Simulation summary

* SiHCl₂ adsorbed on the Ru(0001) surface: rev-vdW-DF2 d_min(Cl–Ru), adsorbate Cl to surface Ru 2.52 Å, d_min(Si–Ru), adsorbate Si to surface Ru 2.33 Å, d_min(H–Ru), adsorbate H to surface Ru 1.68 Å, longest Cl-Si bond length in the adsorbate 2.21 Å, r(Si–H) within the adsorbate 1.90 Å